Task: estimate the RPBE ΔSCF on r2SCAN+rVV10 geometries result for a Pt atom (in C9H15Pt; bonded to 8 C) of the adsorbed product of the step Pt(MeCp)Me3 → C9H15Pt* + H* (Pt(MeCp)Me3 dissociates at a C-H bond of the ring's methyl) on Pt(111)-(2×2)-O (θ = 1/4, fcc sites) (adsorbed at an areal density of 0.94/nm²) (remark: its lab check passed, but had no case like this; the program warned about the relaxation's electronic state; the product may have lower forms; less sure for a transition metal in a compound).
Answer: Pt 4f7/2 core-level binding energy relative to EF (calibrated against one experimental peak) 72.86 eV and Pt 4f7/2 BE shift from the substrate signal 1.80 eV